| compound | system | method | mean bond length from Ti to the ligand's O on N [Å] | mean bond length from Ti to water [Å] | number of hydrogen bonds donated to the outer waters | number of hydrogen bonds accepted from the outer waters |
|---|---|---|---|---|---|---|
| [Ti(NH2OH)(H2O)5]³⁺ complex in water | octahedral, doublet, ligand bound by 1 O on N, protonated at amine N; ligand, in any protonation state: hydroxylamine | B3LYP-D4/C-PCM with 12 explicit outer waters | 1.974 | 2.077 | 10 | 2 |